1. reaction Rh(acac)(cod)* → Rh(cyclo[CCH2CH2CHCHCH2CH2CH])(acac)* + H* on Rh(211) precovered with 1.1 acac per nm², 1.78 nm² cell, acac: acetylacetonate, cod: 1,5-cyclooctadiene: harmonic transition-state theory on RPBE//rev-vdW-DF2 (remark: may be too fast, as any rise to the separated fragments isn't counted) log10 of the unblocked reaction probability per gas-surface encounter at 300 °C (no blocking by the layer) -10.7
2. the gas-phase ion-pair formation e⁻ + V(NtBu)F3 → VF3⁻ + NtBu⁺ (rearranged) + e⁻: PBE0-D3(BJ)//ωB97X-D3(BJ) (remark: not checked against measurements) thermochemical threshold Eth(0 K) 7.69 eV
3. Si vacancy near the SiO₂/4H-SiC(112̄0) interface, in 4H-SiC, 6.8 Å from interface 1, site coordinated by 4 C: HSE06 (remark: one site in one model; the defect moves or rebonds away from this site; this method missed its lab check) Fermi level above the amorphous SiO₂ VBM at which charge states +1 and 0 have equal formation energy 4.50 eV, depth of the (+1/0) defect level below the conduction band edge of amorphous SiO₂ 2.97 eV, defect level (0/-1) above EV of 4H-SiC 2.14 eV, 0/-1 ionization level below the CBM of 4H-SiC 0.99 eV, Fermi level above the amorphous SiO₂ VBM at which charge states 0 and -1 have equal formation energy 4.52 eV, depth of the (0/-1) defect level below the conduction band edge of amorphous SiO₂ 2.95 eV
4. organosilicate glass (SiCOH) with CH3/Si = 1 (Si₂₂C₂₂O₃₃H₆₆ model), one Kr atom, most favorable site in one cell, center to nearest glass atom 2.84 Å before insertion, shortest contact after insertion 2.95 Å for Kr–H, no thermal motion: r2SCAN+rVV10 (remark: the glass is a bond-switching model) highest harmonic vibrational wavenumber of the guest in the rigid glass 50 cm^-1, guest harm. vib. freq. (2nd highest, glass fixed) 40 cm^-1, 3rd highest harmonic vibrational wavenumber of the guest in the rigid glass 30 cm^-1
5. complex formation step Au(NO₃)(H₂O) + NO₃⁻ ⇄ Au(NO₃)₂⁻ + H₂O in aqueous medium, ligand, in any protonation state: nitrate: DLPNO-CCSD(T)/CBS//B3LYP-D4 plus ωB97M-V/SMD solvation with no outer waters (remark: the same calculation in ωB97M-V/SMD missed its lab check; the method's mean absolute error on like measurements is 9.5 log units) log10 of the stability constant at 25 °C 2.0
6. α-In₂Se₃-type Ga₂Te₃ monolayer, in a form with sixfold metals and the middle anion centred (AbCaB), on its own relaxed lattice: r2SCAN (remark: not checked against measurements; the gap closes away from the polar form, so it's sensitive to the k-mesh; the polar form is unstable) energy difference ΔE with respect to the polar phase 410.47 meV per 5-atom cell
7. Ru (space group P63/mmc), Ta-C pair (Ta on Ru's site and interstitial C), 96-site supercell, 2.12 Å apart, sharing 4 host neighbours, C beside 5 Ru: RPBE on rescaled r2SCAN geometries (remark: not checked against measurements) Eb (positive if bound) 0.218 eV
8. (101)-oriented alpha-cristobalite SiO₂ with 4.9 Q3 Si-OH surface sites per nm², band of the antisymmetric Hf-Cl stretch of Cl bonded to Hf (one mode per cell) at the reacting site after the step Y-O-H* + HfCl4 → Y-O-HfCl3* + HCl (earlier: YCp3 binds at O-H and loses Cp as CpH, then H2O replaces the grafted group's Cp with OH, releasing CpH (twice)), 1.6 nm² supercell: r2SCAN+rVV10 (remark: one OH had gained or lost an atom beforehand, which the equation doesn't show; the product may have lower forms) average length of the stretching bonds 2.364 Å, interatomic force constant along the bond axis, from the Cartesian Hessian 13.0 eV/Å²
9. ZrHfO₄ (space group Pc, no. 7), nearest-neighbor Mg_Hf–V_O pair, polar orthorhombic phase, Hf and Zr in alternate (001) planes, charge +1, spin 1/2, on the O site with 2 Hf and 1 Zr at a mean 2.11 Å, about C1 symmetry, nucleus: O with 2 Zr at 2.03 to 2.29 Å and 1 Hf at 2.11 Å, 2.55 Å from the atom with the most spin: HSE06 (remark: this charge is never the stable one) smallest-magnitude principal value of the ¹⁷O hyperfine tensor -0.01 MHz, ¹⁷O A-tensor eigenvalue of intermediate magnitude 0.39 MHz, ¹⁷O A-tensor eigenvalue of largest magnitude -48.3 MHz, core-polarization contribution to the ¹⁷O isotropic hyperfine coupling constant 13.7 MHz
10. intermediate 2 of the F⁻-induced Si-Si bond cleavage of Si(SiH₃)(OH)₂-SiH₃, a cluster model of silicon, in water, 1 further explicit water, etchant at 1 mol/L, associative path; at this point: with the bond broken and a new group on the center: B3LYP-D4/C-PCM Si–Si(leaving group) distance 4.497 Å, silicon–fluorine distance in the new bond 1.636 Å, angle subtended at the central atom by the added group and the leaving group 90 deg
11. SiH₃SiH₂SiH₂ adsorbed on Si-terminated PtSi(011) (axes b < a < c) with 6.3 Cl per nm² adsorbed beforehand, 1.58 nm² surface supercell: optB88-vdW//rev-vdW-DF2 (remark: the same calculation in rev-vdW-DF2 missed its lab check on clean surfaces) formation energy ΔEf with respect to gaseous SiH₄ and H₂ 0.10 eV, ΔE_ads relative to the clean surface (positive = weaker adsorption) 1.18 eV
12. unsupported c-HfO₂(111) film (P4̄3m, 5 cation layers), H₂O adsorbed on both faces, 4 per 44 Å² on each: r2SCAN on r2SCAN+rVV10 geometries (remark: not checked against measurements; the film left that phase as it relaxed, and what it became depends on the search) surface excess energy per unit area relative to the parent crystal and gaseous H₂O at 0 K, averaged over both sides -0.558 J/m², formation energy relative to monoclinic P21/c bulk and gas-phase H₂O at 0 K 21.6 meV per cation
13. breaking of the Si-O bond in SiF₃-OH with H₂PO₄⁻ as the aqueous etching species, explicit solvation by 3 further H2O, 1 mol dm⁻³ etchant, by an associative mechanism: ωB97M-V/SMD//B3LYP-D4 (remark: this method missed its lab check) Gibbs free energy of the reactant complex relative to the separated reactants at 25 °C 5.0 kJ mol⁻¹, Gibbs free energy of the first transition state (Si-O bond formation) relative to the separated reactants at 25 °C 9.9 kJ mol⁻¹, ΔG(INT1, adduct) at 25 °C relative to separated reactants -19.9 kJ mol⁻¹, second-intermediate free energy referenced to the free reactants (adduct, 25 °C) 7.4 kJ mol⁻¹, ΔG(TS3, Si–O cleavage) vs. separated reactants at 25 °C 23.8 kJ mol⁻¹, Gibbs free energy change from the separated reactants to the product complex at 25 °C 17.9 kJ mol⁻¹
14. an N dangling bond (backed by three Ga) with added OH near the interface of Al2O3 on GaN(0001), 1.3 Å into the GaN from interface 2, the N face, (000-1), of GaN against Al2O3: r2SCAN (remark: one site in one model; the site was built around H, so may be tight; a lower structure may be missing; its depth differs with its charge; not checked against measurements) dissociation energy into the defect plus a free OH radical (positive if bound), charge 0 conserved 2.13 eV, binding energy of OH (positive for bound) referenced to the free OH radical, EF at the valence-band maximum of GaN 2.13 eV, ΔEb (positive if bound) vs. free •OH, EF = (E_VBM + E_CBM)/2 of GaN 1.77 eV, binding energy (bound if positive) w.r.t. the free OH radical, n-type limit with EF at the CBM of GaN 0.59 eV
15. gas-phase ligand exchange Ta((CH3)3CN)(N(CH3)2)3 + Si2H6 → TaH((CH3)3CN)(N(CH3)2)2 + CH3N(CH3)SiH2SiH3: ωB97X-D3(BJ) reaction entropy change ΔS at 298 K and a pressure of 1 bar 46.0 J/(mol K)
16. third intermediate in the aqueous cleavage of the Si-Si bond of Si(OSiH3)2(SiH3)-SiH3 (a cluster model of silicon under its native oxide) by F⁻, 3 further explicit waters, etchant at 1 mol/L, associative path; at this point: with the bond broken and a new group on the center: ωB97M-V/SMD//B3LYP-D4 intrinsic atomic orbital partial charge on the central silicon atom 1.52 e, leaving Si atom charge (IAO) -0.27 e, Wiberg index of the Si–F bond just formed 0.47
17. In-Ga-Zn oxide (amorphous, 5:1:6 metal atomic ratio), O atom (bonded to 1 In, 1 Ga and 2 Zn; 3.54 Å from the defect) at interstitial H (charge +1; as a hydroxyl; nearest metals Zn at 2.4 Å, Ga at 2.6 Å, Zn at 2.6 Å, Zn at 2.7 Å and In at 2.8 Å): r2SCAN (remark: not checked against measurements; a learned potential made the glass; without the cell's charged background, about 0.2 eV higher per unit of positive charge; with the core hole its sign may differ) ΔEB(O 1s, initial state) with respect to the pristine-film O average 0.31 eV, O 1s binding energy shift without final-state effects, relative to the same atom in the absence of the defect 0.30 eV
18. initially clean ZrN(100) after adsorption of 9.5 F atoms per nm², reaction 1/2 F2(g) → F(surface), surface unit cell of 0.84 nm²: RPBE//r2SCAN+rVV10 (remark: not checked against measurements; a rebuilt layer, which a real surface needn't reach; its electronic state is in doubt) mean ΔE_rxn from zero up to this coverage -4.39 eV, mean energy change of the reaction on going from 7.2 nm⁻² to this coverage -4.25 eV
19. 2-atom W cluster on clean Si(100), p(2×2) asymmetric-dimer reconstruction, most favorable adsorption geometry found, cluster unreacted with the surface: HSE06+D3(BJ)//r2SCAN+rVV10 (remark: the same calculation in r2SCAN+rVV10 missed its lab check; may include a change of the surface itself; the intact adatom is only metastable; rests on an intact structure that is metastable against reacting with the surface) energy released per atom when isolated adatoms aggregate into the cluster (positive if exothermic) 0.54 eV, binding energy of one atom to the rest of the adsorbed cluster, relative to an isolated adatom (positive if bound) 1.07 eV
20. amorphous Ga-Zn-O with Ga:Zn = 5:1, O atom (bonded to 1 Ga and 2 Zn at 1.82 to 1.94 Å), defect-free quenched configuration #6: HSE06 on r2SCAN geometries (remark: such values missed their lab check; a learned potential made the glass) ¹⁷O NMR quadrupolar coupling parameter C_Q 5.15 MHz
21. In-Ga-Zn oxide (amorphous, 2:1:2 metal atomic ratio), H atom (neighbours Zn at 1.62 Å (which has 3 O), In at 2.04 Å (5 O), In at 2.29 Å (3 O); nearest O at 2.62 and 2.84 Å) at an O vacancy holding one H (charge -1; as H on metal; the missing O was bonded to 3 In and 1 Zn; nearest metals In at 1.8 Å, In at 2.2 Å, Zn at 2.2 Å, In at 2.3 Å and Zn at 3.7 Å): r2SCAN (remark: such values missed their lab check, which had only other elements; a learned potential made the glass; it may ionize in a larger cell; metals trap two of the electrons, and in HSE06 such forms are almost never as stable as charge +1) electric quadrupole coupling constant C_Q of the ²H nucleus 0.047 MHz, ηQ 0.75
22. amorphous In-Ga-O with In:Ga = 3:1, O atom (bonded to 3 In; 2.33 Å from the defect) at interstitial H (charge -1; as H on metal; nearest metals Ga at 1.6 Å, In at 2.3 Å, In at 3.0 Å, Ga at 3.4 Å and In at 3.5 Å): r2SCAN (remark: such values missed their lab check; a learned potential made the glass; usually not the lowest form at this charge; includes a lasting rearrangement of the glass) ¹⁷O NMR quadrupolar coupling parameter C_Q 6.23 MHz, ηQ 0.33
23. Mg substituting for one N atom 4.8 Å below the N-terminated (101̄1) surface of TaN in the ε phase: rev-vdW-DF2 (remark: metastable, as a structure with a displaced host atom lies over 1 eV lower) vertical position of Mg above the clean surface's outermost atoms -4.36 Å, shift of Mg from its lattice site 0.72 Å, Mg–N nearest-neighbour distance 2.26 Å, Mg–Ta nearest-neighbour distance 2.34 Å, Mg Bader charge 1.27 e, maximum host-atom displacement 0.59 Å
24. SiH₃N(C(CH₃)(NCH(CH₃)₂))(CH(CH₃)₂)* → iPr-amd* + SiH₃* on Co(0001), iPr-amd: N,N'-diisopropylacetamidinate: harmonic transition-state theory on rev-vdW-DF2 (remark: this method missed its lab check on barriers; a lower, chelated state may have been missed; the path may rise further; it probably has a faster way to split; only an estimate, as no saddle converged; further bonds break past the saddle) log10 of the forward rate constant in s⁻¹ at 200 °C 8.4, log10 of the forward rate constant in s⁻¹ at 300 °C 8.8, log10 of the forward rate constant in s⁻¹ at 400 °C 9.2
25. SiH₂I₂ adsorbed on the clean Ta(110) surface, coverage 0.81 per nm², reacted: split into SiH (on Ta), H (on Ta) and 2 × I (on Ta), 1 Si-H and 2 I-Si bonds opened: r2SCAN+rVV10 nonlocal dispersion contribution to the adsorption energy -0.70 eV
26. O-covered NiAl(100) surface with Al termination (atomic O adlayer), 1.0 nm² surface supercell: r2SCAN+rVV10//rev-vdW-DF2 (remark: not checked against measurements; the surface itself rearranges; lies above a mixture of thinner and denser layers in rev-vdW-DF2) average formation energy per adsorbed species at 6.0 per square nanometre, relative to O₂ in the gas phase -4.48 eV
27. polar orthorhombic (Pca21) ZrO₂, (011)-oriented layer strained biaxially by 0%, whole-crystal polarization flip where former spacer layers turn polar and former polar layers turn into spacers: HSE06 on r2SCAN+rVV10 geometries (remark: not checked against measurements) switching barrier Eb 42.2 meV per formula unit
28. alpha-GaN, nearest-neighbor Sc_Ga–Nᵢ pair, charge state -1, C1 symmetry: PBEsol at r2SCAN's lattice (remark: the structure may be metastable in r2SCAN) d(N–N) at the defect 1.438 Å
29. perovskite CaTiO3 with 1 La for Ca and 1 K for Ca in 8 formula units, lowest arrangement found, stress-free, space group R3, pseudocubic axes a ≤ b ≤ c, single domain at 0 K and fixed strain: LDA (remark: the same calculation in r2SCAN+rVV10 missed its lab check; the perovskite cell's tilts and polarity may come from its cation order; seems to include a switch that may be irreversible; the cell is polar, so this may be a frozen ferroelectric's response; r2SCAN+rVV10 overestimates undoped CaTiO3's permittivity) relative permittivity εr in the c direction from the D–E chord between ±1 MV/cm 318, field-induced polarization at 1 MV/cm along c (stiffer field polarity) 7.49 μC cm⁻², stored energy density at 1 MV/cm along c (stiffer field polarity) 3.42 J/cm³, P_ind (1 MV/cm, c axis, softer polarity) 48.71 μC cm⁻², stored energy density W at E = 1 MV/cm (E ∥ c, softer sense) 3.18 J/cm³
30. gaseous ReCl3, name: rhenium trichloride: G0W0@ωB97X-D3(BJ)//ωB97X-D3(BJ) (remark: not checked against measurements) binding energy of occupied level 7, counted from the highest, with levels of like energy grouped 12.2 eV, binding energy of occupied level 8, counted from the highest, with levels of like energy grouped 12.7 eV, binding energy of occupied level 9, counted from the highest, with levels of like energy grouped 13.1 eV, binding energy of occupied level 10, counted from the highest, with levels of like energy grouped 13.3 eV, binding energy of occupied level 11, counted from the highest, with levels of like energy grouped 13.8 eV, binding energy of occupied level 12, counted from the highest, with levels of like energy grouped 13.8 eV
31. H-Ge(100) surface (2×1, 1 H on each dimer atom), etch step (*Ge)2(*GeH)Ge• + PF5(g) → (*Ge)2(*GeH)GeF + PF4(g) (the dangling bond taking F from PF5), 1.28 nm² supercell: RPBE//r2SCAN+rVV10 (remark: not checked against measurements; a state is metallic, and so sensitive to the k-mesh) adsorption energy E_ads before reaction (negative = exothermic) -0.05 eV
32. In-Ga-Zn oxide (amorphous, 10:1:1 metal atomic ratio), In atom (bonded to 5 O and 1 H; to 6 O without the defect; 2.14 Å from the defect) at an O vacancy holding one H (charge +1; as H on metal; the missing O was bonded to 3 In and 1 Ga; nearest metals Ga at 1.8 Å, In at 2.2 Å, In at 2.5 Å, In at 2.8 Å and In at 3.6 Å): LAK on r2SCAN geometries (remark: such values missed their lab check, which had only other elements; a learned potential made the glass; the structure isn't a minimum in HSE06) C_Q (e²qQ/h) of ¹¹⁵In -199 MHz